First-principles data

Formula	System	Method	Remark	Result
NbMo2Al8	slab model of the (100) surface, ~14 Å thick, indexed on the ordered crystal's axes, outermost Al replaced by Cu	DFT-r2SCAN	-	near-Fermi-level density of states (DOS, window half-width ≈ 0.2 eV) 0.394 states/eV per atom
stannite Cu2HgSnSe4	Si_Cu, sublattice concentration 1/8	DFT-HSE06	doubtful: it includes the strain energy of another functional's geometry	energy of substitution 2.93 eV